DFT results

| Crystal | Symmetry | Case | Functional | Computed smallest direct gap [eV] |
|---|---|---|---|---|
| Ge6SnSe8 | #148 | +1.2% shear strain between [1-100] and [0001] | r2SCAN+rVV10 | 0.634 |